GaVO4 in I-4
functional: r²SCAN
remark: signs depend on the cell's orientation
ionic Pockels coefficient r13: -0.33 pm/V
ionic Pockels coefficient r41: -0.21 pm/V
ionic Pockels coefficient r63: 0.11 pm/V
ionic Pockels coefficient r51: 0.53 pm/V

ZnSnAsP in Cc
functional: r²SCAN
remark: signs depend on the cell's orientation
ionic Pockels coefficient r23: 0.77 pm/V
ionic Pockels coefficient r13: -0.83 pm/V
ionic Pockels coefficient r42: 0.86 pm/V
ionic Pockels coefficient r51: -0.87 pm/V
ionic Pockels coefficient r11: 0.26 pm/V
ionic Pockels coefficient r33: -0.03 pm/V

alpha-Zn3(BO3)(PO4)
functional: r²SCAN
remark: signs depend on the cell's orientation
ionic Pockels coefficient r62: 1.17 pm/V
ionic Pockels coefficient r31: -0.33 pm/V
ionic Pockels coefficient r53: -0.33 pm/V
ionic Pockels coefficient r23: -0.48 pm/V
ionic Pockels coefficient r11: 0.22 pm/V
ionic Pockels coefficient r33: -0.47 pm/V

Sn4SeS3 in Pm
functional: r²SCAN and r²SCAN+rVV10
remark: signs depend on the cell's orientation
ionic Pockels coefficient r33: 3.04 pm/V
ionic Pockels coefficient r11: 2.60 pm/V
ionic Pockels coefficient r62: 1.67 pm/V
ionic Pockels coefficient r21: 1.63 pm/V
ionic Pockels coefficient r13: 1.35 pm/V
ionic Pockels coefficient r23: 0.75 pm/V